[RPBE + transition-state theory with a kT/h prefactor] Ga dangling bond with two As and one O back-bond near the Al2O3/cation-terminated In0.5Ga0.5As(001) interface, 0.5 Å into the In0.5Ga0.5As from interface 1, the upper cation-terminated (001) face of In0.5Ga0.5As against Al2O3, total charge 0, reaction: Ga-H + H2O → Ga-OH + H2 (remark: one path at one site in one model; not checked against measurements): log10(k_forward [s⁻¹]), ZPE included, at 125 °C = 0.5, log10(k_forward [s⁻¹]), ZPE included, at 400 °C = 5.8
[r2SCAN on r2SCAN+rVV10 geometries] bare W(110), intact adsorbed AlMe3, coverage 0.88 per nm² (remark: at best metastable, as a reacted form is lower): surface work function in the presence of the adsorbate = 4.23 eV
[harmonic transition-state theory on r2SCAN+rVV10//rev-vdW-DF2] N(CH3)3 release from AlH3(N(CH3)3)* on Ru(0001) precovered with 9.8 O per nm², leaving AlH3* and N(CH3)3*, 1.02 nm² cell (remark: the same calculation in rev-vdW-DF2 missed its lab check on clean surfaces' barriers; it may split as it lands; the barrier may be too high, as the path starts above the reactants' lowest state; may be too fast, as any rise to the separated fragments isn't counted): log10 k_fwd (s⁻¹) at 200 °C = -5.3, log10 k_fwd (s⁻¹) at 300 °C = -2.1, log10 k_fwd (s⁻¹) at 400 °C = 0.2
[r2SCAN-D4//ωB97X-D3(BJ)] gas-phase silylation Pt(CH3)2(cod) + SiH2Cl2 → Pt(SiHCl2)(CH3)(cod) + CH4, cod: 1,5-cyclooctadiene (remark: not checked against measurements): enthalpy of reaction at 298 K = -123.5 kJ mol⁻¹
[r2SCAN with semicore states] amorphous In-Ga-Zn oxide (In:Ga:Zn = 2:1:3), O atom (bonded to 1 In and 3 Zn at 1.93 to 2.48 Å), defect-free, quenched sample 6 (remark: such values missed their lab check; a learned potential made the glass; the sign means little, as η is near 1): ¹⁷O C_Q = 2.55 MHz
[HSE06] cubic strontium titanium trioxide (Pm-3m), As_O (remark: not checked against measurements): highest stable charge state = 7 e
[r2SCAN] Zn-substituted GaAlAs2 (P-4m2, 3.12% of Al atoms replaced, dopant density 3.4×10²⁰ cm⁻³), ordered alloy, periodic array of neutral dopants, at the undoped r2SCAN lattice, no spin-orbit coupling (remark: the same calculation in HSE06 missed its lab check): Burstein–Moss shift of the undoped host at the same hole concentration in the rigid-band approximation = 0.169 eV, m_opt (pristine host, rigid-band model, equal hole density) = 0.467 m₀, unscreened free-carrier plasma energy from rigid emptying of the undoped host's valence bands to the same hole concentration = 1.00 eV
[r2SCAN+rVV10] polar Pca2₁ phase of Hf0.5Zr0.5O2 with 6.25 cat.% Sn, (001) film at -2% biaxial strain, one quasi-random Hf15Zr15Sn2O64 cell, uniform polarization reversal with the polar and spacer layers swapping roles (remark: this method missed its lab check; real films switch at far lower fields): Ec,int from the path's maximum slope, forward direction = 15.8 MV/cm, intrinsic switching field from the maximum slope of the energy path, backward = 15.7 MV/cm